DFT results

Compound, Case, Method, Remark, Adsorption energy ΔE_ads of the unreacted species (more negative = more strongly bound) [eV], Reaction energy ΔEr (product relative to isolated reactants) [eV]
"Ge(110), with one H on each top Ge atom", "etch step (*Ge)(*GeH)2GeF + H2O(g) → (*GeH)2GeF(OH) + *GeH (H2O breaking the Ge-Ge back bond), 1.36 nm² cell", HSE06-D3(BJ)//r2SCAN+rVV10 with a ωB97M-V cluster correction, not checked against measurements, -0.27, 0.31